Computed values

free-standing HfO<sub>2</sub> slab (parent phase: polar orthorhombic Pca21, orientation: (011), cation layers: 8), polar axis ∥ c, biaxial strain ε = -3%, 1 × (OH⁻ on the +P face, H⁺ on the −P face) added per 35 Å² surface cell
functional: r2SCAN+rVV10
remark: not checked against measurements
in-plane stress along the cell's 5.07 Å edge (of the equally strained bulk crystal, positive if tensile): -14.53 GPa
in-plane stress perpendicular to the cell's 5.07 Å edge (of the equally strained bulk crystal, positive if tensile): -12.15 GPa
in-plane shear stress magnitude along the cell's 5.07 Å edge (of the equally strained bulk crystal): 0.01 GPa